Computed values

With PBEsol, we obtain for Fe2P-type BaCl2 (-1% strain applied along the [11-20] axis) a lowest optical phonon at the zone centre (negative if imaginary) of 41.94 cm⁻¹. With AM05, we obtain for tetragonal MgIn (P4/mmm) (+1% (110) biaxial strain) a lowest optical phonon at the zone centre (negative if imaginary) of 135.8 cm⁻¹. Calculations on V2PdNiSi2 (R3m) with PET-OMat-S (machine-learned potential) yield a lowest optical phonon at the zone centre (negative if imaginary) of 53.31 cm⁻¹. Calculations on BaMg2Bi2 (P-3m1) with PBE yield a lowest optical phonon at the zone centre (negative if imaginary) of 48.67 cm⁻¹. Calculations on trigonal Ga2AlPAs2 (P3m1) (+1.5% (11-20) biaxial strain) with r²SCAN yield a lowest optical phonon at the zone centre (negative if imaginary) of 61.56 cm⁻¹. With PBEsol, we obtain for RuNbO4 (Cmmm) a lowest optical phonon at the zone centre (negative if imaginary) of -184.8 cm⁻¹. With PET-OMat-S (machine-learned potential), we obtain for L12 PtNi3 (Pm-3m) (at 4 GPa) a lowest optical phonon at the zone centre (negative if imaginary) of 156.3 cm⁻¹. With PET-OMat-S (machine-learned potential), we obtain for a two-dimensional structure of SnS a lowest optical phonon at the zone centre (negative if imaginary) of 52.20 cm⁻¹. Calculations on hexagonal SnMoS4 (P-6m2) (+4.5% strain applied along the [0001] axis) with PBE+D3(BJ) yield a lowest optical phonon at the zone centre (negative if imaginary) of 19.02 cm⁻¹. With MACE-MPA-0 (machine-learned potential), we obtain for HfTa2WC4 (R3m) a lowest optical phonon at the zone centre (negative if imaginary) of 49.48 cm⁻¹. Calculations on CdCl2-type NiCl2 (R-3m) (at a pressure of 1.5 GPa) with LDA yield a lowest optical phonon at the zone centre (negative if imaginary) of 190.2 cm⁻¹. Calculations on rutile SnO2 (P42/mnm) (+0.75% biaxial strain in the (110) plane) with r²SCAN yield a lowest optical phonon at the zone centre (negative if imaginary) of 127.0 cm⁻¹.